* dissociation of adsorbed Rh(CH2CHCH2)3 into adsorbed Rh(CH2CHCH2)2(CH2CHCH) and H on NH-precovered Rh(211) (7.9 NH per nm²), periodic surface cell of 1.78 square nanometres: harmonic transition-state theory on rev-vdW-DF2 (remark: this method missed its lab check on clean surfaces' barriers; an adsorbed state may be short-lived; the layer rearranges into a higher form than its reference, and a lower one may exist; the barrier may be too low, as DFT didn't follow the whole path; may be too fast, as any rise to the separated fragments isn't counted) log10(kf/s⁻¹) at 200 °C 3.0, log10(kf/s⁻¹) at 300 °C 4.7, log10(kf/s⁻¹) at 400 °C 6.0
* MoI2 + H → MoI + HI reaction with all species adsorbed on Mo(111): harmonic transition-state theory on optB88-vdW//rev-vdW-DF2 (remark: the same calculation in rev-vdW-DF2 missed its lab check on barriers) log10 k_fwd (s⁻¹ per site, unit coverages) at 200 °C -13.3, log10 k_fwd (s⁻¹ per site, unit coverages) at 300 °C -8.7, log10 k_fwd (s⁻¹ per site, unit coverages) at 400 °C -5.4, common logarithm of the rate constant of the back reaction in s⁻¹ per site, at 300 °C and unit coverages 12.2
* dissociation of adsorbed CH3CH2OH to adsorbed CH3CHOH and H on Ru(0001) with 2.5 preadsorbed acetylacetonate ligands per nm², 1.59 nm² cell, acac: acetylacetonate: harmonic transition-state theory on optB88-vdW//rev-vdW-DF2 (remark: the same calculation in rev-vdW-DF2 missed its lab check on clean surfaces' barriers) log10(kf/s⁻¹) at 200 °C 3.9, log10(kf/s⁻¹) at 300 °C 5.5, log10(kf/s⁻¹) at 400 °C 6.6, common logarithm of the rate constant of the back reaction in s⁻¹ per site, at 300 °C and unit coverages 5.1
* the reaction Ir(CH2CHCHCH2)(Cp)* → Ir(cyclo[CCHCHCHCH])(CH2CHCHCH2)* + H* on Ir(211) precovered with 7.7 O per nm², 1.82 nm² cell: harmonic transition-state theory on optB88-vdW//rev-vdW-DF2 (remark: the same calculation in rev-vdW-DF2 missed its lab check on clean surfaces' barriers; may be too fast, as any rise to the separated fragments isn't counted) log10(kf/s⁻¹) at 200 °C 0.4, log10(kf/s⁻¹) at 300 °C 2.5, log10(kf/s⁻¹) at 400 °C 4.1, log10 of the reactive uptake coefficient at 300 °C, excluding site blocking by the layer 0.0